{"compound": "corundum (aluminum oxide)", "system": "copper substituting for aluminum, charge 0, spin 1, about C3 symmetry, nucleus: O with 3 Al at 1.86 to 1.97 Å and 1 Cu at 2.00 Å, 2.0 Å from the atom with the most spin, mean of 3 alike", "method": "DD-PBE0 on HSE06 geometries", "isotropic part of the ¹⁷O hyperfine tensor [MHz]": -25.9, "axial component of the ¹⁷O hyperfine tensor, (A∥ − A_iso)/2 [MHz]": -13.2, "¹⁷O NQCC [MHz]": 2.88, "net unpaired spin inside the atomic Voronoi polyhedron [electrons]": 0.139}
{"compound": "gaseous Ti(NEt2)", "system": "name: (diethylamido)titanium", "method": "PBE0-D3(BJ)//ωB97X-D3(BJ)", "remark": "not checked against measurements; a ground state's spin is unsure; not a one-electron transition, so may not be a spectrum's first strong band", "ionization energy without geometry relaxation [eV]": 5.76}
{"compound": "amorphous In-Ga-Zn oxide (In:Ga:Zn = 4:1:1)", "system": "O atom (bonded to 2 In and 1 Ga; to 2 In and 2 Ga without the defect; 2.51 Å from the defect) at an O vacancy holding one H (charge -1; as H on metal; the missing O was bonded to 2 In and 1 Ga; nearest metals In at 1.7 Å, In at 1.8 Å, In at 2.1 Å, In at 3.0 Å and In at 3.6 Å)", "method": "LAK on r2SCAN geometries", "remark": "such values missed their lab check; a learned potential made the glass; it may ionize in a larger cell; metals trap two of the electrons, and in HSE06 such forms are almost never as stable as charge +1", "C_Q(¹⁷O) [MHz]": 4.27}
{"compound": "amorphous In-Zn oxide (In:Zn = 1:1)", "system": "O atom (bonded to 1 In and 2 Zn; to 1 In and 3 Zn without the defect; 2.75 Å from the defect) at interstitial H (charge -1; as H on metal; nearest metals Zn at 1.6 Å, In at 1.9 Å, Zn at 2.4 Å, Zn at 2.7 Å and In at 2.8 Å)", "method": "r2SCAN", "remark": "such values missed their lab check; a learned potential made the glass; usually not the lowest form at this charge", "C_Q(¹⁷O) [MHz]": -3.90, "electric field gradient asymmetry parameter": 0.82}
{"compound": "gaseous InHCl2⁺", "system": "doublet, cation of: dichlorohydridoindium", "method": "ωB97X-D3(BJ)", "Hirshfeld charge on In [e]": 0.86, "Hirshfeld charge on H [e]": 0.01, "q_Hirshfeld per Cl atom [e]": 0.07, "spin population (Hirshfeld) of the indium atom": 0.01, "spin population (Hirshfeld) of the hydrogen atom": 0.00, "Hirshfeld ρs per Cl atom": 0.50}
{"compound": "N dopant at the O site of amorphous In-Ga-O with cation ratio In:Ga = 1:5", "system": "site: O, original bonds: O–Ga 1.83 Å, O–Ga 1.85 Å, O–In 2.13 Å", "method": "r2SCAN", "remark": "a learned potential made the glass; not checked against measurements, and a related check on crystals missed; a single hole may be bound too weakly; one site in one model", "(+/0) defect level below the bottom of the conduction band [eV]": 1.55, "(0/-) defect level below the bottom of the conduction band [eV]": 0.73, "(+/0) defect level above the top of the valence band [eV]": 0.60, "(0/-) defect level above the top of the valence band [eV]": 1.42}
{"compound": "a-InZnO (In:Zn = 5:1)", "system": "O atom (bonded to 4 In; 3.24 Å from the defect) at an O vacancy holding one H (charge +1; as H on metal; the missing O was bonded to 3 In; nearest metals In at 2.1 Å, In at 2.3 Å, In at 2.5 Å, In at 3.1 Å and In at 3.2 Å)", "method": "r2SCAN", "remark": "not checked against measurements; a learned potential made the glass; without the cell's charged background, about 0.2 eV higher per unit of positive charge; with the core hole its sign may differ", "initial-state oxygen 1s core-electron binding energy minus its mean value in the film without defects [eV]": 0.18, "ΔEB(O 1s, initial state) with respect to the same site in the defect-free cell [eV]": 0.11}
{"compound": "methylated amorphous SiO2 (a model of SiOCH), with 2.8 Si-CH3 and 1.4 OH per nm², carrying the product of O-H* + Ru(dmbd)(CO)3 → O-Ru(CO)3(dmbd·H)*", "system": "reaction Ru(CO)3(dmbd·H)* + H2 → RuH(CO)3(dmbd·H)* + H* (with that H on an atom that held the fragment), 1.45 nm² slab cell, gas phase at 10 Pa", "method": "transition-state theory on rev-vdW-DF2//r2SCAN+rVV10", "remark": "not checked against measurements; one patch of a glass that a learned potential made; the product can fall back, so it assumes a further step that takes 1 s; the slab may have a lower form; with estimated vibrations", "log10(r_net / s⁻¹) per site at 150 °C, competing reactions neglected": -16.9, "log10(r_net / s⁻¹) per site at 250 °C, competing reactions neglected": -15.6, "log10(r_net / s⁻¹) per site at 350 °C, competing reactions neglected": -14.8, "log10(r_net / s⁻¹) per site at 450 °C, competing reactions neglected": -14.2}
{"compound": "AlAs", "space_group": "F-43m", "system": "In on Al's site at the antiphase boundary on (110), after sliding sideways from the ideal structure, charge 0", "method": "HSE06 on r2SCAN geometries", "remark": "not checked against measurements; the reference site may not be converged", "segregation energy at the site closest to the fault plane (negative = bound) [eV]": -0.252}
{"compound": "wurtzite AlN with Gd on 8.33% of the cation sites", "system": "(0001) film at +3% biaxial strain, one quasi-random Al44Gd4N48 cell", "method": "PBEsol", "remark": "not checked against measurements", "lattice parameter a [angstrom]": 3.271, "lattice constant c [angstrom]": 4.920}
{"compound": "gaseous SiMe3(OPh)", "system": "name: trimethyl(phenoxy)silane", "method": "binary-encounter-Bethe (BEB) theory on Hartree-Fock orbitals with an ωB97M-V threshold", "remark": "not checked against measurements", "rate coefficient for ionization by electron impact (Maxwell–Boltzmann distribution, k_BT_e = 2 eV) [m³/s]": 6.8e-16, "rate coefficient for ionization by electron impact (Maxwell–Boltzmann distribution, k_BT_e = 3 eV) [m³/s]": 5e-15, "rate coefficient for ionization by electron impact (Maxwell–Boltzmann distribution, k_BT_e = 5 eV) [m³/s]": 3.1e-14, "rate coefficient for ionization by electron impact (Maxwell–Boltzmann distribution, k_BT_e = 10 eV) [m³/s]": 1.7e-13}
{"compound": "beta-Si3N4 (0001) with 6.0 OH and 6.0 NH groups per nm²", "system": "reaction O-H* + Ru(tmm)(CO)3 → O-Ru(CO)3(tmm·H)* (Ru(tmm)(CO)3 = tricarbonyl(trimethylenemethane)ruthenium) at a full inhibitor layer of (dimethylamino)trimethylsilane (bound by SiMe3(NMe2) + H* → SiC3H9* + C2H7N; 2.0 per nm²), less one molecule per cell,, 1.50 nm² surface unit cell", "method": "r2SCAN+rVV10", "remark": "not checked against measurements; the slab has a lower form", "transition-state energy relative to the separated reactants [eV]": 0.74, "reaction barrier from the adsorbed state [eV]": 1.44, "change in transition-state energy on inhibition, inhibited minus uninhibited, most favourable site on each surface [eV]": -0.10, "energy change of reaction from isolated reactants to adsorbed products [eV]": -0.62}
{"compound": "pristine anatase TiO2(101)", "system": "surface Ti atom (bonded to 5 O, and to N of the adsorbate; 0.4 Å below the adsorbate-free surface's top heavy atom) beside the adsorbed product of the step SiMe3(NMe2) → SiMe3* + NMe2*, adsorption density 0.86 nm⁻²", "method": "PBEsol ΔSCF on r2SCAN+rVV10 geometries", "remark": "its lab check passed, but had no case like this; the product may have lower forms; less sure for a transition metal in a compound", "titanium 2p3/2 core-electron binding energy shift (ΔCEBE) from the same level in the substrate [eV]": -0.40}
{"compound": "Te(tBu)2 adsorbed on bare Cu(111)", "system": "adsorbed as the whole molecule, 0.67 per square nanometre", "method": "r2SCAN+rVV10", "net QTAIM charge of the adsorbate [e]": 0.17, "adsorbate-induced work function change [eV]": -1.26}
{"compound": "silicon", "system": "copper in an interstitial position, charge-state-specific ground-state geometry", "method": "HSE06", "isotropic elastic dipole in charge state 0 (positive for lattice expansion) [eV]": 3.0}
{"compound": "bare (110) face of RuAl", "system": "Si atom (in SiH; bonded to H, and to 2 Ru of the surface) of reacted SiH3Cl (split into SiH (on Ru), 2 × H (on Ru) and Cl (on Al and Ru)), adsorption density 1.00 nm⁻²", "method": "r2SCAN on r2SCAN+rVV10 geometries", "remark": "other products may be lower", "Q_Bader of Si (ground state) [e]": 1.14, "QTAIM charge of Si in the presence of the core hole, including the hole's charge [e]": -0.01, "Bader electrons gained by the adsorbate upon core-hole creation (overestimates the charge transfer)": 1.80}
{"compound": "bixbyite indium(III) oxide", "system": "bromine substituting for oxygen, charge-state-specific ground-state geometry", "method": "DD-r2SCAN", "remark": "not checked against measurements", "lowest principal value of the elastic dipole tensor for q = +3, EF = E_VBM (positive = expansive) [eV]": 18.9, "second-largest principal value of the elastic dipole tensor Pij at q = +3 with the Fermi level at the valence band edge (positive sign for expansion) [eV]": 23.3, "highest elastic dipole principal value for the defect with charge +3, Fermi level at the top of the valence band (expansion positive) [eV]": 26.9}
{"compound": "amorphous In-Ga oxide (In:Ga = 3:1)", "system": "O atom (of a hydroxyl; neighbours Ga at 1.91 Å (which has 4 O), In at 2.22 Å (6 O), In at 2.27 Å (6 O); H at 0.994 Å; 0.99 Å from the defect) at interstitial H (charge +1; as a hydroxyl; nearest metals Ga at 2.3 Å, In at 2.6 Å, In at 2.8 Å, In at 3.0 Å and In at 3.0 Å)", "method": "HSE06 on r2SCAN geometries", "remark": "such values missed their lab check; a learned potential made the glass", "C_Q(¹⁷O) [MHz]": -4.86, "electric field gradient asymmetry parameter": 0.40}
{"compound": "bare TiN(100)", "system": "reaction imidazole → C3H3N2* + H* (by C-H scission, with the H going to the surface's N), 1.16 nm² cell, gas at 10 Pa", "method": "transition-state theory on rev-vdW-DF2//r2SCAN+rVV10", "remark": "this method missed its lab check on sticking probabilities; its electronic state is in doubt; the product can fall back, so it assumes a further step that takes 1 s; with estimated vibrations", "log10(r_net / s⁻¹) per site at 150 °C, competing reactions neglected": -10.2, "log10(r_net / s⁻¹) per site at 250 °C, competing reactions neglected": -10.7, "log10(r_net / s⁻¹) per site at 350 °C, competing reactions neglected": -11.1, "log10(r_net / s⁻¹) per site at 450 °C, competing reactions neglected": -11.3}
{"compound": "a-GaZnO (Ga:Zn = 5:1)", "system": "O atom (neighbours Ga at 1.87 Å (which has 3 O), Ga at 1.89 Å (5 O), Ga at 1.89 Å (5 O); 2.86 Å from the defect) at an O vacancy holding one H (charge 0; as H on metal; the missing O was bonded to 2 Ga and 1 Zn; nearest metals Ga at 1.6 Å, Ga at 1.8 Å, Zn at 2.2 Å, Ga at 2.9 Å and Ga at 3.1 Å)", "method": "HSE06 on r2SCAN geometries", "remark": "a learned potential made the glass; it may ionize in a larger cell; this form is never the stable one in HSE06", "Ns↑ − Ns↓ in the atom's PAW sphere [electrons]": 0.007, "atomic p spin population (PAW sphere) [electrons]": 0.062}
{"compound": "reaction Cu(hfac)(vtms)* → Cu(CF3C(O)CC(CF3)O)(vtms)* + H* on Al-terminated θ-CuAl2(001) precovered with 5.5 CH3 per nm²", "system": "1.83 nm² cell, hfac: hexafluoroacetylacetonate, vtms: vinyltrimethylsilane, SiC5H12", "method": "harmonic transition-state theory on rev-vdW-DF2", "remark": "this method missed its lab check on clean surfaces' barriers; the surface itself rearranges; the layer rearranges into a higher form than its reference, and a lower one may exist; may be too fast, as any rise to the separated fragments isn't counted", "log10 of the reactive sticking coefficient at 300 °C, neglecting site blocking by the layer": -5.1}
{"compound": "helium–arsenic neutral-atom pair in isolation", "system": "zero of energy at infinitely separated atoms, lowest electronic state obtained", "method": "scalar-relativistic r2SCAN", "remark": "not checked against measurements", "interaction energy at a separation of 2.2 Å [eV]": 0.558, "interaction energy at a separation of 2.4 Å [eV]": 0.311, "interaction energy at a separation of 2.6 Å [eV]": 0.172, "interaction energy at a separation of 2.8 Å [eV]": 0.094, "interaction energy at a separation of 3 Å [eV]": 0.052}
{"compound": "CHCCHCHCHC adsorbed on Rh(211)", "method": "optB88-vdW//rev-vdW-DF2", "remark": "the same calculation in rev-vdW-DF2 missed its lab check", "formation energy with CH4(g) and H2(g) as reference states [eV]": 5.13}
{"compound": "the gas-phase dissociative ionization e⁻ + InCl3(PMe3) → InCl3 + PMe3⁺ + 2 e⁻", "method": "B2GP-PLYP-D3(BJ)//ωB97X-D3(BJ)", "remark": "not checked against measurements", "thermochemical threshold at 0 K [eV]": 9.31}
{"compound": "H transfer from adsorbed HCO to the Ni/Si-terminated NiSi(010) surface (unit cell with b < a < c) to give CO* and H*", "method": "RPBE//rev-vdW-DF2", "ETS − EIS, with the adsorbed reactant as initial state [eV]": 1.24}
{"compound": "titanium disilicide", "space_group": "Fddd", "system": "hafnium substituting for silicon, chemical potentials bounded by the elemental phases or spontaneous vacancy formation, competing compounds not considered", "method": "RPBE on r2SCAN geometries", "remark": "not checked against measurements", "defect formation energy of dissolved Hf, Ti-rich chemical potentials, bulk Hf reference [eV]": 0.56, "defect formation energy of dissolved Hf, Si-rich chemical potentials, bulk Hf reference [eV]": 1.34}
{"compound": "titanium aluminide", "space_group": "P4/mmm", "system": "superlattice intrinsic stacking fault (SISF) on (111), displacement 1/6[11-2], 3% out-of-plane tensile strain, constant-stress work term included", "method": "RPBE on r2SCAN geometries", "remark": "the same calculation in r2SCAN missed its lab check", "planar fault energy [mJ/m²]": 178}
{"compound": "AlN(10-10), with one NH2 on each top Al and one H on each top N", "system": "band of the antisymmetric N-H stretch of hydrogen-bonded NH2 bonded to Al (one mode per cell) at the reacting site after the step N-H* + Hf(NMe2)4 → N-Hf(NMe2)3* + HNMe2, 0.9 nm² cell", "method": "r2SCAN+rVV10", "remark": "noisy force constants; the product may have lower forms; rough for a hydrogen-bonded group", "Morse-corrected vibrational frequency [cm-1]": 3384}
{"compound": "CF(ads) → C(ads) + F(ads) on Ir(111)", "method": "rev-vdW-DF2", "length of the breaking C-F bond in the transition state [angstrom]": 1.87, "magnitude of the imaginary vibrational wavenumber at the saddle point, slab kept rigid [cm-1]": 224, "net QTAIM charge on the adsorbate in the transition state [e]": -0.76, "ZPE(TS) − ZPE(reactant state) [eV]": -0.05}
{"compound": "gas-phase dissociation HfH(NMe2) → HfH + NMe2", "method": "B2GP-PLYP-D3(BJ)//ωB97X-D3(BJ)", "remark": "not checked against measurements; the spin-orbit correction may lower a closed shell slightly too much", "bond dissociation energy (BDE) at 0 K [eV]": 4.23}
{"compound": "gas-phase formation of Ti(CH3O)F3 and HF from TiF4 and CH3OH by protonolysis", "method": "CCSD(T)//ωB97X-D3(BJ)", "remark": "the same calculation in ωB97M-V missed its lab check on activation energies; the saddle lies below the separated products; its basis overbinds saddles with such heavy atoms, so the barrier is probably too low", "ΔH‡(298 K) relative to separated reactants on the singlet surface [kJ mol⁻¹]": 9.5}
{"compound": "the gas-phase dissociative electron attachment e⁻ + Zr(OEt)3 → Zr(OEt)2 + OEt⁻", "method": "B2GP-PLYP-D3(BJ)//ωB97X-D3(BJ)", "remark": "not checked against measurements; a ground state's spin is unsure", "thermochemical threshold at 0 K [eV]": 3.68}